First-principles data

According to r2SCAN, Ba3Mo2O6N2 (R-3m) has a total magnetic moment per atom of 0.00 μB per atom.
At the r2SCAN level, triclinic lithium copper oxide (Li3Cu4O8) (P-1) (remark: the magnetic order is undecided) shows a total magnetic moment per atom of 0.07 μB per atom.
According to r2SCAN, TmPdAs (Pnma) (remark: 4f moments left out) has a total magnetic moment per atom of 0.00 μB per atom.
At the r2SCAN level, hexagonal Mn3Fe3As2S (P-62m) shows a total magnetic moment per atom of 0.00 μB per atom.
According to r2SCAN+rVV10, Cs4In3AlSi2P8 (P21212) has a total magnetic moment per atom of 0.00 μB per atom.
According to r2SCAN, Mg2HfPd2 (I4/mmm) has a total magnetic moment per atom of 0.00 μB per atom.
At the rev-vdW-DF2 level, LiSbO3 (R-3) shows a total magnetic moment per atom of 0.00 μB per atom.
At the r2SCAN+rVV10 level, trigonal Ca2LaBi2OSe5 (P3m1) shows a total magnetic moment per atom of 0.00 μB per atom.